DFT results

Ca1 P2 Rh4 in P4₂/mnm by DFT-r2SCAN => field gradient Vzz (Ca) 2.60 ×10²¹ V/m², field gradient's asymmetry (Ca) 0.99, quadrupole coupling size (Ca) 2.57 MHz, highest NQR line (Ca) 0.492 MHz, field gradient Vzz (Rh) -6.85 ×10²¹ V/m², field gradient's asymmetry (Rh) 0.71
La2 Mg4 Pd1 Rh1 in Amm2 by DFT-r2SCAN => states at the Fermi level 0.60 per eV per atom
C₂₈H₂₆N₂O₄Ti in C2 by DFT-HSE06 => calculated band gap 2.8 eV
MnAmOTe2 in C2/m by DFT-r2SCAN => magnetisation 1.05 T, spin polarisation at Fermi level 92 %
Cs2AgGaCl6 in Fm-3m by r2SCAN+rVV10 => mean Bader basin volume (Cs) 34.7 Å³, mean Bader basin volume (Ag) 18.5 Å³, mean Bader basin volume (Ga) 9.3 Å³, mean Bader basin volume (Cl) 27.8 Å³
TlNdMo2O8 in P4/nnc by DFT-r2SCAN => elastic constant (C11) 78.4 GPa, elastic constant (C12) 26.5 GPa, elastic constant (C13) 43.7 GPa, elastic constant (C33) 103 GPa, elastic constant (C44) 38.1 GPa, elastic constant (C66) 24.5 GPa
Li4 Mn3 O16 P4 V1 in Pm by r2SCAN+U => elastic constant (C11) 177 GPa, elastic constant (C12) 48.4 GPa, elastic constant (C13) 55.5 GPa, elastic constant (C22) 172 GPa, elastic constant (C23) 68.4 GPa, elastic constant (C33) 147 GPa
La3Au4Al7 in C2/m by DFT-r2SCAN => absorption of a small sphere in water (400 to 700 nm) 17 μm²/μm³, absorption of a small sphere in water (700 to 1350 nm) 4.6 μm²/μm³
Ag3 Cl6 In1 in P2₁/c by DFT-r2SCAN => mean Bader basin volume (Ag) 20.1 Å³, mean Bader basin volume (In) 13.7 Å³, mean Bader basin volume (Cl) 26.2 Å³
Sn1 Ta1 Te2 in P6₃/mmc by r2SCAN+rVV10 => field gradient Vzz (Te) 4.14 ×10²¹ V/m², field gradient's asymmetry (Te) 0.00
Ba4Bi3ScO12 in Im-3m by DFT-r2SCAN => energy of formation -2.3 eV per atom
Cu1 Gd1 Ge1 in P6₃/mmc by DFT-r2SCAN => electrons per atom (filled shells, Ge 4s) 1.4, band centre from the Fermi level (filled shells, Ge 4s) -8.91 eV, electrons per atom (filled shells, Ge 4p) 3.4, band centre from the Fermi level (filled shells, Ge 4p) -2.57 eV
In4 Ni1 Pd2 Sr1 in R3̄m by DFT-r2SCAN => resistivity times mean free path along worst axis 42.0 ×10⁻¹⁶ Ω m²
PtB in P-3m1 by DFT-r2SCAN => unscreened plasma energy of free electrons 3.32 eV, least unscreened plasma energy over polarisations 2.04 eV, interband onset 0.41 eV, sunlight absorbed by an opaque piece 49 %, daylight through a 10 nm film 18 %, mean interband ε2 from 800 to 2500 nm 21
β-ThCl₄ by r2SCAN+rVV10 => field gradient Vzz (Th) 17.8 ×10²¹ V/m², field gradient's asymmetry (Th) 0.00, quadrupole coupling size (Th) 1341 MHz, highest NQR line (Th) 402 MHz, field gradient Vzz (Cl) 5.50 ×10²¹ V/m², field gradient's asymmetry (Cl) 0.17
Pt1 Zn3 Zr4 in Pmm2 by DFT-r2SCAN => absorption of a small sphere in water (400 to 700 nm) 18 μm²/μm³, absorption of a small sphere in water (700 to 1350 nm) 6.1 μm²/μm³
DyPt2In in P63/mmc by DFT-r2SCAN => field gradient Vzz (In) 16.0 ×10²¹ V/m², field gradient's asymmetry (In) 0.00, quadrupole coupling size (In) 299 MHz, highest NQR line (In) 49.9 MHz
MnInF4 in P-1 by r2SCAN+U => hole mass (at 6° from a) 3.8 m_e, hole mass (at 5° from b) 23 m_e, hole mass (at 5° from the normal to the ab plane) 43 m_e
Ag2Ni3F8 in C2/m by r2SCAN+U => bulk modulus 67 GPa
KMnCr2O8 in P-1 by r2SCAN+U shifted to the HSE06 gap => refractive index at 589 nm (at 34° from c) 2.15, refractive index at 589 nm (at 30° from a) 2.19, refractive index at 589 nm (nearly perpendicular to the ac plane) 2.32
NaAu2Ga4 in Pnma by DFT-r2SCAN => interband ε2 (0.5 eV) 106, interband ε2 (0.75 eV) 81, interband ε2 (1 eV) 54, interband ε2 (1.25 eV) 46, interband ε2 (1.5 eV) 31, interband ε2 (2 eV) 21
I2 La2 O4 Si1 in P1̄ by r2SCAN+rVV10 => electron mass within layers 9.7 m_e, electron density of states mass 7.3 m_e, effective density of conduction states at 300 K 5e+20 per cm³, distance to the next conduction band 0.00 eV, hole mass 2.0 m_e, hole mass within layers 1.4 m_e
C6H4CuN5 in P-1 by r2SCAN+SOC => valence spin splitting 0.00 meV, valence spin splitting coefficient α 0.00 eV Å, conduction spin splitting 0.00 meV, conduction spin splitting coefficient α 0.00 eV Å
H5 I1 O6 in P2₁/c by r2SCAN+rVV10 => electron mass (along b) 0.57 m_e, electron mass (normal to the bc plane) 0.63 m_e, electron mass (along c) 0.90 m_e
Ca9 H1 In4 in I4/m by DFT-r2SCAN => permittivity at 633 nm (ε1) -6.3, permittivity at 633 nm (ε2) 14
Ag2 Al3 in P1 by DFT-r2SCAN => reflectance (450 nm) 74 %, reflectance (550 nm) 75 %, reflectance (633 nm) 78 %, reflectance (650 nm) 79 %
Cs2ReF7 in C2/c by DFT-r2SCAN => field gradient Vzz (Cs) 7.33 ×10²¹ V/m², field gradient's asymmetry (Cs) 0.49, quadrupole coupling size (Cs) 0.608 MHz, highest NQR line (Cs) 0.127 MHz, field gradient Vzz (Re) -21.7 ×10²¹ V/m², field gradient's asymmetry (Re) 0.35
C₆H₁₂Cl₂MnN₄O₂ in P2₁/c by r2SCAN+rVV10 => electrons per atom (filled shells, Mn 3d) 5.2, band centre from the valence band top (filled shells, Mn 3d) -2.05 eV, electrons per atom (filled shells, C 2p) 2.7, band centre from the valence band top (filled shells, C 2p) -6.24 eV, electrons per atom (filled shells, O 2p) 5.0, band centre from the valence band top (filled shells, O 2p) -6.13 eV
ordered TiPtGa₀.₅Al₀.₅ in P6̄m2 by DFT-r2SCAN => log moment slope with log volume 3.14, hydrostatic bulk modulus 164 GPa
La1 Ni1 Sn2 in Cmcm by DFT-r2SCAN => shear modulus 39.0 GPa, Young's modulus 101 GPa, Poisson ratio 0.30, density 7.67 g/cm³, hydrostatic bulk modulus 82.0 GPa, universal anisotropy index 0.24
In1 Nb2 Zn1 in I4/mmm by DFT-r2SCAN => plasma frequency 5.06 eV, rms Fermi velocity 7.02 ×10⁵ m/s, resistivity times mean free path 14.6 ×10⁻¹⁶ Ω m², lowest plasma frequency 3.73 eV, highest plasma frequency 5.61 eV, resistivity times mean free path along best axis 12.4 ×10⁻¹⁶ Ω m²
Ga3 Hf4 in P6/mmm by DFT-r2SCAN => interband ε2 (3 eV) 16, interband ε2 (5 eV) 14